Computed values

## rhombohedral Pb1 S1 Se1 Sn1 in No. 160, +1.6% isotropic strain within the (0001) plane
LAK results
remark: doubtful: it relaxed to a cell whose proportions differ from the given one's by over 8%
strain-induced change in total energy: 2.823 meV/atom
half-trace of the in-plane stress tensor (compression negative): 0.935 GPa

## Ge2Sb2Te5 in Cm, +2% biaxial strain in the (001) plane
rev-vdW-DF2 results
remark: doubtful
strain-induced change in total energy: 6.600 meV/atom